Simulation summary

| crystal | method | result |
|---|---|---|
| TaN(11-20) (P-62m) covered by Al(100) (Fm-3m) | r2SCAN+rVV10 | minimum interfacial distance 1.91 angstrom |
| CuBSe2(101) (I-42d) deposited on CdP2(100) (Pna2_1) | r2SCAN+rVV10 with HSE06 band edges | barrier height for holes going from CuBSe2 to CdP2 0.35 eV; barrier height for electrons going from CdP2 to CuBSe2 0.58 eV |
| Pd2Ge(11-21) (P-62m) covered by Pt2Ge(11-21) (P-62m) | r2SCAN+rVV10 | work of separation 2.98 J/m2; minimum interfacial distance 2.40 angstrom; contact potential 0.32 eV |
| Ti(Ta) alloy at 850 K | r²SCAN | GB segregation free energy -0.158 eV; solute segregation energy at the strongest trapping site -0.173 eV; excess volume per solute atom 1.030 Å³ |